First-principles data

intermetallic HfPd6Cu2 (#12) | DFT (r2SCAN) | V_zz at the Hf nucleus -8.06 ×10²¹ V/m² | asymmetry parameter of the electric field gradient at Hf 0.18 | size of the Hf NMR quadrupolar coupling C_Q 657 MHz | highest-frequency Hf NQR line 140 MHz | V_zz at the Cu nucleus -2.24 ×10²¹ V/m² | asymmetry parameter of the electric field gradient at Cu 0.48
CsAlTiO4 (Imm2) | r2SCAN + spin-orbit coupling | spin splitting of the valence band 0.00 meV | conduction-band spin splitting Δ_c 0.00 meV
intermetallic Ti2PdPtSn2 (#6) | DFT (r2SCAN) | mean atomic volume 19.7 Å³ per atom
sodium indium gallium iodide NaInGaI3 (#11) | r2SCAN+rVV10 | mean atoms-in-molecules (AIM) charge on Na 0.86 e | mean atoms-in-molecules (AIM) charge on In 0.64 e | mean atoms-in-molecules (AIM) charge on Ga 0.44 e | mean atoms-in-molecules (AIM) charge on I -0.65 e
C6H4N4O3Zn (#14) | r2SCAN + spin-orbit coupling | r2SCAN band gap with spin-orbit coupling 3.27 eV
Ag2Cd3P10 (R3m) | DFT (r2SCAN) | hole effective mass in the ab plane 0.62 m_0 | hole effective mass along the c axis 0.42 m_0
oxammite ((NH4)2C2O4·H2O) | r2SCAN+rVV10 | formation enthalpy -0.87 eV per atom
ZrTi2PdO (I4/mcm) | DFT (r2SCAN) (remark: metallic, and in good metals electrons carry most of the heat) | electronic contribution to the thermal conductivity at room temperature (Wiedemann–Franz law) 11 W/(m·K) | bulk modulus divided by modulus of rigidity 2.72 | longitudinal acoustic velocity 6.07 km/s | shear sound velocity 3.01 km/s | average sound velocity 3.38 km/s | Θ_D 411 K | lower limit of lattice thermal conductivity 1.1 W/(m·K)